First-principles data

When gaseous NbS2 (name: niobium disulfide) is calculated with binary-encounter-Bethe (BEB) theory on Hartree-Fock orbitals with an ωB97M-V threshold (remark: not checked against measurements; Hartree-Fock's electronic state may differ from DFT's), the electron-impact ionization rate coefficient (Maxwellian electrons, kT = 2 eV) is 8.9e-16 m³/s, the electron-impact ionization rate coefficient (Maxwellian electrons, kT = 3 eV) is 5.8e-15 m³/s, the electron-impact ionization rate coefficient (Maxwellian electrons, kT = 5 eV) is 3e-14 m³/s and the electron-impact ionization rate coefficient (Maxwellian electrons, kT = 10 eV) is 1.2e-13 m³/s.

We ran harmonic transition-state theory on r²SCAN+rVV10//rev-vdW-DF2 on the reaction Al(CH3)3* → Al(CH3)2* + CH3* on Mo(110) precovered with 7.1 CH3 per nm² (1.12 nm² cell) (remark: the same calculation in rev-vdW-DF2 missed its lab check on clean surfaces' barriers; the layer rearranges into a higher form than its reference, and a lower one may exist; getting through the layer probably has a higher barrier; may be too fast, as any rise to the separated fragments isn't counted) and found that its log10 of the forward rate constant in s⁻¹ (200 °C) is 4.0, its log10 of the forward rate constant in s⁻¹ (300 °C) is 5.1, its log10 of the forward rate constant in s⁻¹ (400 °C) is 5.8 and its log10 of the reaction probability per collision from the gas (300 °C, if the layer doesn't block it) is -6.7.

When SiF2 on Si(100)-(2×1) bearing an OH–H pair on every dimer in the same-side (non-alternating) arrangement along the row (coverage 0.85 per nm², reacted: SiOHF2 (with OH from the surface, on Si)) is calculated with rev-vdW-DF2//r²SCAN+rVV10 (remark: not checked against measurements; other products may be lower), the reactive adsorption energy from the gas (negative if exothermic) is -2.25 eV.

When an In atom (bonded to 4 O at 2.02 to 2.08 Å) in amorphous InGaZnO4 quenched at 270 K/ps (defect-free, quenched sample 7) is calculated with r²SCAN (remark: such values missed their lab check, which had only other elements; a learned potential made the glass), the quadrupole coupling C_Q of ¹¹⁵In is 213 MHz and the field-gradient asymmetry η is 0.77.

We ran transition-state theory on optB88-vdW//r²SCAN+rVV10 on the reaction WOCl4 → WOCl3* + Cl* at a full inhibitor layer of butanethiol (bound by BuSH → C4H9* + S* + ½ H2; 2.7 per nm²) on bare W(110) slab (1.48 nm² cell, gas at 10 Pa) (remark: not checked against measurements; an unconfirmed saddle; each molecule is taken to wait as the bound ion; the adsorbed precursor is ionized, so this holds only at about one per cell; the inhibitors move aside, over an unknown barrier; the product can fall back, so it assumes a further step that takes 1 s; the top may be a constrained point on the way into the layer; with estimated vibrations) and found that its log10 of the net rate per site in s⁻¹, ignoring competing reactions (250 °C) is 4.0, its log10 of the net rate per site in s⁻¹, ignoring competing reactions (400 °C) is 1.9 and its log10 of the net rate per site in s⁻¹, ignoring competing reactions (550 °C) is -1.0.

When SF6 on the fluorinated (001) surface of monoclinic HfO2 carrying 7.6 bridging F atoms per nm² (coverage 0.95 per nm², intact) is calculated with RPBE-D3//r²SCAN+rVV10 (remark: not checked against measurements; one of several forms of this termination; the surface is metastable, as it has a lower form), the adsorption energy (negative if bound) is -0.17 eV.

When a surface O atom (bonded to Si, and to Si of the adsorbate; 0.4 Å below the adsorbate-free surface's top heavy atom) beside the adsorbed product of the step O-Si(nPr)(OMe)2* + H2O → O-Si(nPr)(OH)(OMe)* + MeOH (earlier: Si(nPr)(OMe)3 binds at O-H and loses OMe as MeOH) on α-cristobalite SiO2(101) surface with 4.9 single silanol groups per nm² (coverage 0.61 per nm²) is calculated with r²SCAN on r²SCAN+rVV10 geometries (remark: the product may have lower forms), the Bader charge of O (ground state) is -1.64 e and the Bader charge of O (with the core hole, counting its charge) is -0.92 e.

We ran PBEsol on W-doped Ir Σ5 (310)[001] symmetric tilt grain boundary (fcc) (one solute atom per 0.94 nm²) (remark: only its sign in r2SCAN was checked against measurements) and found that its Rice-Wang change in the work of separation per solute atom (negative if embrittling) (solute at its most stable site on either fracture surface) is 0.02 eV.

We ran r²SCAN on the P-4m2 phase of Si3Ge with boron substituted for 3.12% of its germanium atoms (3.8×10²⁰ dopants per cm³) (ordered alloy, periodic array of neutral dopants, at the undoped r2SCAN lattice) (remark: not checked against measurements) and found that its change from spin-orbit coupling in the Fermi level's depth in the band (undoped host with as many holes in rigid bands) is 0.036 eV.

We ran ωB97M-V/SMD//B3LYP-D4 on the aqueous Ga(OH)2(H2O)-NH2 + HBr reaction (Ga–N cleavage, GaN cluster model) (3 further explicit waters, etchant at 1 mol/L, its parts already together, a path on which the metal first binds the new group) (remark: this method missed its lab check; the metal has fewer neighbors than in many solids, so may react far more easily than its film; the metal may hold too few waters; ωB97M-V's barriers on metals are below measured ones) and found that its gas-phase electronic part of the Gibbs energy barrier at 25 °C is 15.9 kJ/mol, its continuum solvation part of the Gibbs energy barrier at 25 °C is 31.4 kJ/mol, its zero-point part of the Gibbs energy barrier at 25 °C is -7.1 kJ/mol, its thermal enthalpy part of the Gibbs energy barrier at 25 °C is -0.5 kJ/mol and its entropic (-TΔS) part of the Gibbs energy barrier at 25 °C is 0.0 kJ/mol.

When the reaction CH3* + H* → CH4(g) (recombinative desorption) at two bonded surface atoms (Ge-CH3 and Ge-H) on otherwise H-covered Ge(110) (1.36 nm² cell) is calculated with HSE06-D3(BJ)//r²SCAN+rVV10 with a CCSD(T) cluster correction (remark: not checked against measurements; the surface rearranged as it relaxed), the reaction energy (to the separated products) is 1.07 eV, the reaction energy (to the adsorbed products, before desorption) is 0.89 eV and the desorption energy of the gaseous product is 0.18 eV.

When the gas-phase dissociative ionization e⁻ + GaH2(NMe3) → GaH(NMe3)⁺ + H + 2 e⁻ is calculated with PBE0-D3(BJ)//ωB97X-D3(BJ) (remark: not checked against measurements), the thermochemical threshold energy at 0 K is 8.56 eV.

When tetragonal (P42/nmc) Hf0.5Zr0.5O2 with Be on 3.12% of the cation sites and compensating vacancies on 1.56% of the O sites (clamped to the polar phase's (001) plane at +2% biaxial strain, in its own lowest orientation, one quasi-random Zr16Hf15BeO63 cell) is calculated with r²SCAN (remark: the same calculation in r2SCAN+rVV10 missed its lab check; the tetragonal cell is distorted, and is tetragonal only on average; functionals disagree widely), the mean static permittivity (at fixed strain) is 18.1, the static permittivity normal to the film (at fixed strain, with its fourfold axis in the film's plane) is 19.4, the lowest principal static permittivity (at fixed strain) is 14.0, the middle principal static permittivity (at fixed strain) is 19.8 and the highest principal static permittivity (at fixed strain) is 20.4.

We ran BEEF-vdW on rescaled rev-vdW-DF2 geometries on the CoSi(100) slab with one Cl atom substituted at the Si site 0.6 Å below its Co/Si-terminated surface (Cl relaxes off the site) (remark: the same calculation in rev-vdW-DF2 missed its lab check on pure metals; reference state: run without spin, though it may be magnetic) and found that its segregation energy (from the like site 4.4 Å deep, negative if this site is favored) is -3.92 eV.

When gaseous RuI(CO)⁺ (cation of: carbonyliodoruthenium) is calculated with ωB97M-V//ωB97X-D3(BJ), the ground-state spin multiplicity is 3.

We ran B2GP-PLYP-D3(BJ)//ωB97X-D3(BJ) on the gas-phase dissociative electron attachment e⁻ + Ti(SiH3)Cl3 → TiCl3⁻ + SiH3 (remark: not checked against measurements) and found that its thermochemical threshold energy at 0 K is -0.15 eV.